First-principles data

Calculations on AsP7 [P1] with rVV10 yield a Γ-point frequency of the computational cell's topmost phonon branch of 438.0 cm^-1 and a mixing enthalpy (reference states: P and As, both in space group Cmce) of 13.95 meV atom⁻¹.